Simulation summary

reaction Ti(CH3CH(CH3)O)(NH2)* → Ti(CH3CH(CH3)O)* + NH2* on N/Ti-terminated TiN(100) | harmonic transition-state theory on RPBE//rev-vdW-DF2 | log10 of the forward rate constant in s⁻¹ at 200 °C: -9.7 | log10 of the forward rate constant in s⁻¹ at 300 °C: -5.8 | log10 of the forward rate constant in s⁻¹ at 400 °C: -3.0 | log10 of the reverse reaction rate per site in s⁻¹ at unit coverages and 300 °C: 9.4
rhombohedral MoS₂, C_{S}, lattice site of multiplicity 3 and Wyckoff letter a, bonded to 3 Mo, bond lengths averaging 2.40 Å | HSE06 (remark: a further charge may be stable) | maximum stable charge state: 0.00 e | lowest stable net charge: -1 e